Simulation summary

[DFT-PBEsol] CrCS(100) (Pmn2_1), 4.3 Å film (remark: doubtful): E_vac − E_CBM = 4.98 eV